DFT results

At the r2SCAN+rVV10 level, C₄F₂InO₂ (P-1) shows a calculated band gap E_g of 1.56 eV.